DFT results

compound & system & functional & remark & result \\
\hline
Si(100)-(2×1), with one H on each dimer atom & etch step (*Si)2(*SiH)SiF + HCl(g) → (*Si)2SiClF + *SiH2 (HCl breaking the Si-Si dimer bond), 1.18 nm² cell & rev-vdW-DF2//r2SCAN+rVV10 & not checked against measurements & adsorption energy of the reactant in the initial state, negative when bound -0.22 eV; reaction energy with the separated reactants as the zero of energy -1.02 eV \\
SiO2(101) (α-cristobalite) with a surface hydroxyl density of 4.9 nm⁻² in the form of single silanols & etch step (*O)2ZrF2 + HF(g) → (*O)ZrF3···*OH (HF adding across the Zr-O back bond; once the site has reacted with 1 HF; Zr in place of the reacting Si atom; the site also has a dative bond to *OH), 1.63 nm² surface cell & ωB97M-V//r2SCAN+rVV10 & not checked against measurements & adsorption energy of the reactant in the initial state, negative when bound -0.62 eV; reaction energy with the separated reactants as the zero of energy -0.73 eV; ΔE_rxn (separated reactants → product, most favourable site found) -0.83 eV \\